Calculated properties

With DD-PBE0 on HSE06 geometries, we obtain for a Tc-for-Ga substitution in zinc-blende GaP (space group F4̄3m) (charge -1, spin 1/2, about C3v symmetry, nucleus: Tc with 4 P at 2.29 to 2.33 Å, part of the defect and with the most spin) (remark: not checked against measurements) a quadrupole coupling eQVzz/h of ⁹⁹Tc of 40.2 MHz.